monoclinic TiZr₃Ge₄O₁₂ (space group Pm, No. 6) by r2SCAN -> shear modulus μ 42 GPa, tensile modulus 113 GPa
Sc4PtTe (space group Pnma) by r2SCAN -> shear modulus μ 39 GPa, tensile modulus 101 GPa
Pt7Ag4 (space group R-3m) by r2SCAN -> shear modulus μ 57 GPa, tensile modulus 157 GPa
triclinic Ni₉O₁₀ (space group P-1, No. 2) by r2SCAN -> shear modulus μ 94 GPa, tensile modulus 243 GPa
Lu2TlC (space group P63/mmc) by r2SCAN -> shear modulus μ 51 GPa, tensile modulus 127 GPa
Nb5Ge3 (space group I4/mcm) by r2SCAN -> shear modulus μ 113 GPa, tensile modulus 285 GPa
tetragonal Al₄ThC₄ (space group I4/m, No. 87) by r2SCAN -> shear modulus μ 113 GPa, tensile modulus 279 GPa
hexagonal Pt₃Zr₇ (space group P6₃mc, No. 186) by r2SCAN -> shear modulus μ 35 GPa, tensile modulus 95 GPa
La3Sb2S (space group P-3m1) by r2SCAN+rVV10 -> shear modulus μ 37 GPa, tensile modulus 92 GPa
orthorhombic CrAlCa₂O₅ (space group Ima2, No. 46) by r2SCAN -> shear modulus μ 83 GPa, tensile modulus 210 GPa
orthorhombic NiErSi₂ (space group Cmcm, No. 63) by r2SCAN -> shear modulus μ 73 GPa, tensile modulus 185 GPa
tetragonal Pd₉Mn₂Nb (space group P4/mmm, No. 123) by r2SCAN -> shear modulus μ 68 GPa, tensile modulus 180 GPa
tetragonal rubidium uranate (space group I4/mmm, No. 139) by r2SCAN -> shear modulus μ 27 GPa, tensile modulus 70 GPa
monoclinic VUCsO₆ (space group P2₁/c, No. 14) by r2SCAN+rVV10 -> shear modulus μ 24 GPa, tensile modulus 60 GPa
monoclinic Mo₂TiC₂ (space group C2/c, No. 15) by r2SCAN -> shear modulus μ 153 GPa, tensile modulus 379 GPa
tetragonal Ga₂MgSc (space group P4/mmm, No. 123) by r2SCAN -> shear modulus μ 61 GPa, tensile modulus 143 GPa
PuCo2B2 (space group I4/mmm) by PBEsol -> shear modulus μ 111 GPa, tensile modulus 265 GPa
monoclinic Rh₂Ho₅O₁₂ (space group C2/m, No. 12) by r2SCAN -> shear modulus μ 74 GPa, tensile modulus 194 GPa
trigonal Ni₂KS₂ (space group P-3m1, No. 164) by r2SCAN -> shear modulus μ 33 GPa, tensile modulus 85 GPa
rhombohedral YB (space group R-3m, No. 166) by r2SCAN -> shear modulus μ 36 GPa, tensile modulus 95 GPa
orthorhombic AlZnHf (space group Imma, No. 74) by r2SCAN -> shear modulus μ 93 GPa, tensile modulus 223 GPa
tetragonal Cu₂SrO₂ (space group I4₁/amd, No. 141) by r2SCAN -> shear modulus μ 30 GPa, tensile modulus 80 GPa
monoclinic CdHgTeSe (space group Cc, No. 9) by r2SCAN+rVV10 -> shear modulus μ 13 GPa, tensile modulus 37 GPa
hexagonal Zn₂Cu₃Ca₄P₅ (space group P6₃/mmc, No. 194) by r2SCAN+rVV10 -> shear modulus μ 56 GPa, tensile modulus 137 GPa